According to DFT (PBEsol), a neutral V_Al center (6-fold site) in Al3 Rh2 in P-3m1, no. 164 (30-atom cell) has a near-Fermi-level density of states (DOS, window half-width ≈ 0.4 eV) of 0.505 states/eV per atom.
At the DFT (PBEsol) level, an In_Ni center in awaruite (Ni3Fe) (1 in 24) shows a near-Fermi-level density of states (DOS, window half-width ≈ 0.4 eV) of 0.929 states/eV per atom, a spin polarization around the Fermi energy of -61.63 % and a largest local magnetic moment (spin contribution) of 2.881 μB.
At the DFT-LDA level, Nb2Mo2AlC3 in P63/mmc shows a near-Fermi-level density of states (DOS, window half-width ≈ 0.4 eV) of 0.473 states/eV per atom.
According to N12, Cd1 Cu2 Yb5 in I4/mcm, no. 140 has a near-Fermi-level density of states (DOS, window half-width ≈ 0.4 eV) of 0.573 states/eV per atom.
At the HSE06 hybrid DFT level, a Bi_Co center in Co2C (dicobalt carbide) in Pnnm, no. 58 (1 in 16) (remark: doubtful: the cell isn't fully relaxed) shows a near-Fermi-level density of states (DOS, window half-width ≈ 0.4 eV) of 0.459 states/eV per atom.
According to rSCAN, Bi2 Hf4 P1 Sb1 in P-3m1, no. 164 has a near-Fermi-level density of states (DOS, window half-width ≈ 0.4 eV) of 0.300 states/eV per atom.
According to HSE06 hybrid DFT, a neutral V_Pt center (next to 1 Pt and 7 Sn) in Pt3 Sn4 in R-3m, no. 166 (28-atom cell) has a near-Fermi-level density of states (DOS, window half-width ≈ 0.4 eV) of 0.305 states/eV per atom.
According to r2SCAN meta-GGA, In3 N1 P1 Sb1 in Cm, no. 8 has a near-Fermi-level density of states (DOS, window half-width ≈ 0.4 eV) of 0.157 states/eV per atom.
At the PBEsol+SOC level, a Mn_Al center in Ti2AlC MAX phase in P6_3/mmc, no. 194 (25% Mn) shows a near-Fermi-level density of states (DOS, window half-width ≈ 0.4 eV) of 0.518 states/eV per atom, a net spin magnetic moment per cell of 2.872 μB, a largest local magnetic moment (spin contribution) of 3.290 μB and a maximum on-site orbital magnetic moment (absolute value) of 0.006 μB.
According to DFT (PBEsol), an In_Al center (next to 10 Al and 3 Co) in Al5 Co2 in P6_3/mmc, no. 194 (1 in 20) has a near-Fermi-level density of states (DOS, window half-width ≈ 0.4 eV) of 0.297 states/eV per atom.
According to r2SCAN meta-GGA, a Nb_Ta center (site 1 of 3) in C8 Si5 Ta3 in P3m1, no. 156 (16.7% Nb) has a near-Fermi-level density of states (DOS, window half-width ≈ 0.4 eV) of 0.292 states/eV per atom.
At the MS2 level, a neutral V_Sn center (site 1 of 3) in C1 Ge4 Sn3 in P3m1, no. 156 (32-atom cell) shows a near-Fermi-level density of states (DOS, window half-width ≈ 0.4 eV) of 0.209 states/eV per atom.